{"compound": "KInP2S7", "space_group": "No. 5", "system": "under biaxial strain of +3% in the (010) plane", "method": "r2SCAN meta-GGA", "mean electron mass [m_e]": 1.30}
{"compound": "TaNb5C6", "space_group": "No. 187", "system": "in the TaNb5N6 lattice", "method": "r2SCAN meta-GGA", "density of states within about 0.4 eV of the Fermi level [states/eV per atom]": 0.676}
{"compound": "Re3P2S3", "space_group": "No. 189", "method": "r2SCAN meta-GGA", "density of states within about 0.2 eV of the Fermi level [states/eV per atom]": 0.656}
{"compound": "W3MoTe8", "space_group": "No. 25", "system": "under biaxial strain of -1.5% in the (010) plane", "method": "rev-vdW-DF2", "hole mass (harmonic mean over directions) [m_e]": 0.543, "energy relative to the unstrained cell [meV/atom]": 5.739, "mean in-plane stress, positive in tension [GPa]": -2.423}
{"compound": "TaNbN2", "space_group": "No. 25", "method": "rSCAN", "density of states within about 0.4 eV of the Fermi level [states/eV per atom]": 0.068}
{"compound": "B2NP", "space_group": "No. 38", "system": "P = 3 GPa", "method": "optB88-vdW", "calculated band gap [eV]": 0.9}
{"compound": "CsNaF2", "space_group": "No. 123", "method": "DFT (PBEsol)", "mean electron mass [m_e]": 0.52}
{"compound": "Ta3VS10", "space_group": "P4mm", "system": "at 4 GPa", "method": "DFT (PBE)", "change in volume [%]": -7.939}
{"compound": "α-Ti", "system": "+5.4% [0001]/[1-100] shear strain", "method": "DFT (PBE)", "density of states within about 0.2 eV of the Fermi level [states/eV per atom]": 1.127, "mean Fermi velocity [10⁵ m/s]": 2.601, "energy relative to the unstrained cell [meV/atom]": 7.527, "shear stress [GPa]": 2.362}
{"compound": "AgCuSe", "space_group": "No. 63", "system": "+1.8% [001]/[100] shear strain", "method": "PBEsol+U", "energy relative to the unstrained cell [meV/atom]": 0.233, "shear stress [GPa]": 0.218}
{"compound": "SiSn", "space_group": "No. 119", "method": "r2SCAN meta-GGA", "volume [Å³/atom]": 22}
{"compound": "SiC", "space_group": "P63/mmc", "system": "at 8 GPa", "measured": "SiC (phase not stated) at ambient pressure: band gap = 3.0 eV (298 K)", "method": "r2SCAN+rVV10", "remark": "doubtful: so small a gap may close between the k-points", "calculated band gap [eV]": 0.1}